We ran LAK on r²SCAN geometries on a Ga atom (bonded to 4 O; 3.62 Å from the defect) at an O vacancy (charge +2; the missing O was bonded to 2 Ga and 1 Zn; nearest metals Ga at 2.7 Å, Ga at 3.2 Å, Ga at 3.3 Å, Zn at 3.4 Å and Ga at 3.5 Å) in amorphous Ga-Zn oxide (Ga:Zn = 1:1) (remark: such values missed their lab check; a learned potential made the glass; includes a lasting rearrangement of the glass) and found that its ⁷¹Ga quadrupole coupling C_Q (eQV_zz/h) is -19.3 MHz.